compound & space group & theory & remark & formation energy from the elements [eV/atom] \\
\hline
Sr4Ir4Ga2PbGe & I4mm & HSE06 & doubtful: it includes the strain energy of another functional's geometry & -0.54 \\
WTaSe4 & Cmm2 & RPA@r²SCAN & - & -0.75 \\
In5Zn2Hf4 & P2/m, monoclinic & PBEsol & - & -0.22 \\
ζ-Mn2N & Pbcn & r²SCAN & - & -0.35 \\
SnCd3O & Pm-3m, cubic & AM05 & doubtful: it includes the strain energy of another functional's geometry & -0.11 \\
ZrRhAl5 & P4/mmm & rSCAN & - & -0.69 \\
ZnCr2C & R-3m, rhombohedral & SevenNet-0 (machine-learned potential) & - & -0.10 \\
Rh5V4Nb & P4/mmm, tetragonal & r²SCAN & - & -0.41 \\
AgNbGe2 & P4/nmm, tetragonal & PBEsol & - & -0.22 \\
Co3Sr & R-3m, rhombohedral & r²SCAN & - & 0.11 \\
SnGe11 & C222, orthorhombic & rVV10 & doubtful: it includes the strain energy of another functional's geometry & 0.05 \\
PtSnHfS6 & P3m1, trigonal & SevenNet-0 (machine-learned potential) & doubtful: it includes the strain energy of another functional's geometry & -0.75 \\
SnPbMg2Se4 & Pmm2, orthorhombic & WC & - & -0.90 \\
WPb3S4Se4 & R3m & PBEsol & - & -0.28 \\
PbNiLu & P63mc, hexagonal & r²SCAN-L & doubtful: it includes the strain energy of another functional's geometry & -0.35 \\
CuPt-ordered In2AsSb & R3m, rhombohedral & PBEsol & - & -0.11 \\